Calculated properties

* CoZn₅ (space group R32): LDA density of states within about 0.2 eV of the Fermi level 0.436 states/eV per atom
* BaSrMgMoO6 (space group F-43m): PBEsol shear modulus (Hill average) 83.02 GPa, Young's modulus (Hill average) 207.2 GPa, highest zone-centre vibration of the computed cell 802.4 cm⁻¹, Poisson's ratio (Hill average) 0.248, longitudinal speed of sound in a polycrystal 6.535 km/s, transverse speed of sound in a polycrystal 3.784 km/s
* Hf2CO (space group P4/mmm): r2SCAN lowest optical phonon at the zone centre (negative if imaginary) 134.4 cm⁻¹
* RbFeF₆ (space group R-3m), lattice parameters set to RbRuF₆ values: HSE06 net magnetic moment 0.38 μB/atom